First-principles data

With r²SCAN, we obtain for Cu substituting for Rh (site 3 of 3) in Ru5Rh3Pt2 (space group P3m1) (16.7% Cu) a near-Fermi-level density of states (DOS, window half-width ≈ 0.4 eV) of 1.098 states/eV per atom.

Calculations on the (110) surface of CsKAgSb (space group Ama2) (10.2 Å film) with r²SCAN yield a CBM depth below vacuum of 1.3 eV.

With r²SCAN, we obtain for a slab model of the (10-10) surface of Be-Re compound Be2Re (ca. 11 Å thick, outermost beryllium exchanged for hafnium) a calculated bandgap energy of 0.0 eV.

With PBEsol, we obtain for an I atom occupying a Te lattice site (site 2 of 7) in cadmium mercury telluride (CdHg6Te7) (space group Cm) (substituted fraction x = 1/21) a calculated HOMO-LUMO gap of 0.000 eV.

With vdW-DF3-opt1, we obtain for a 2D slab of VMoS3Se (space group Cm) (layer count 1) (remark: doubtful: it includes the strain energy of another functional's geometry) a ΔHf of -0.9 eV atom⁻¹.

Calculations on ZnMnSr2O2S2 (space group Cm) with SOGGA yield a maximum local spin moment of 4.063 μB.

With HSE06, we obtain for the (010) facet of manganese rhodium germanide (Mn2Rh3Ge) (space group Cmmm) (19.2 Å thin film) a calculated bandgap energy of 0.0 eV.

With r²SCAN, we obtain for the Sc-Ru-Zn-Ga compound Sc4RuZnGa2 (space group R-3m) a near-Fermi-level density of states (DOS, window half-width ≈ 0.4 eV) of 0.439 states/eV per atom.

Calculations on the Pd-Ni-Au compound Pd2NiAu (space group P4/mmm) with GAM yield a near-Fermi-level density of states (DOS, window half-width ≈ 0.2 eV) of 1.173 states/eV per atom, a Fermi velocity averaged over the Fermi surface of 2.509 10⁵ m/s, a spin polarization near EF of -77.90 % and a maximum local spin moment of 0.941 μB.

With PBEsol, we obtain for yttrium cobalt germanide (Y2Co3Ge) (space group P63/mmc) a near-Fermi-level density of states (DOS, window half-width ≈ 0.4 eV) of 1.159 states/eV per atom.

With PBEsol+D3(BJ), we obtain for the CaC4O4 (110) surface (space group I41/amd) (7.3 Å thin film) a CBM depth below vacuum of 3.4 eV.

Calculations on the (110) surface of ScHfIrCo (space group F-43m) (4.5 Å film) with r2SCAN+SOC yield a workfunction of 3.9 eV.